At the r²SCAN level, ZrNi4Zn8 [I4/mmm] (remark: metallic, and in good metals electrons carry most of the heat) shows a K/G of 2.18, a longitudinal elastic wave velocity (vl) of 5.22 km s⁻¹, a sound velocity vT (shear mode) of 2.78 km s⁻¹, a Debye velocity of 3.11 km s⁻¹, a Debye temperature θD of 391 K and a minimum lattice thermal conductivity of 1.1 W/m·K.

According to r²SCAN, Sr₂NbO₃N [Cmcm, No. 63] has a K/G of 1.83, a longitudinal elastic wave velocity (vl) of 6.58 km s⁻¹, a sound velocity vT (shear mode) of 3.70 km s⁻¹, a Debye velocity of 4.12 km s⁻¹, a Debye temperature θD of 499 K and a minimum lattice thermal conductivity of 1.3 W/m·K.

According to r²SCAN, Ca₃Ag₄Zn₂ [C2/m, No. 12] (remark: metallic, and in good metals electrons carry most of the heat) has a K/G of 2.84, a longitudinal elastic wave velocity (vl) of 3.66 km s⁻¹, a sound velocity vT (shear mode) of 1.79 km s⁻¹, a Debye velocity of 2.01 km s⁻¹, a Debye temperature θD of 212 K and a minimum lattice thermal conductivity of 0.50 W/m·K.

At the r²SCAN level, K₂PdS₈O₂₆ [P1̄, No. 2] shows a K/G of 2.28, a longitudinal elastic wave velocity (vl) of 2.99 km s⁻¹, a sound velocity vT (shear mode) of 1.57 km s⁻¹, a Debye velocity of 1.76 km s⁻¹, a Debye temperature θD of 214 K and a minimum lattice thermal conductivity of 0.57 W/m·K.

According to r2SCAN+rVV10, SnGe₂Se₆ [C2/c, No. 15] has a K/G of 1.66, a longitudinal elastic wave velocity (vl) of 2.92 km s⁻¹, a sound velocity vT (shear mode) of 1.69 km s⁻¹, a Debye velocity of 1.87 km s⁻¹, a Debye temperature θD of 184 K and a minimum lattice thermal conductivity of 0.38 W/m·K.

At the r2SCAN+U level, Tl2CuMnCl6 [I4/m] shows a K/G of 2.36, a longitudinal elastic wave velocity (vl) of 3.10 km s⁻¹, a sound velocity vT (shear mode) of 1.61 km s⁻¹, a Debye velocity of 1.80 km s⁻¹, a Debye temperature θD of 185 K and a minimum lattice thermal conductivity of 0.42 W/m·K.

According to r2SCAN+rVV10, YCuTe₂ [P2/m, No. 10] has a K/G of 2.20, a longitudinal elastic wave velocity (vl) of 3.62 km s⁻¹, a sound velocity vT (shear mode) of 1.93 km s⁻¹, a Debye velocity of 2.15 km s⁻¹, a Debye temperature θD of 212 K and a minimum lattice thermal conductivity of 0.46 W/m·K.

According to r²SCAN, Sc₅MgIn₄ [Pmmm, No. 47] (remark: metallic, and in good metals electrons carry most of the heat) has a K/G of 1.70, a longitudinal elastic wave velocity (vl) of 4.79 km s⁻¹, a sound velocity vT (shear mode) of 2.75 km s⁻¹, a Debye velocity of 3.05 km s⁻¹, a Debye temperature θD of 322 K and a minimum lattice thermal conductivity of 0.72 W/m·K.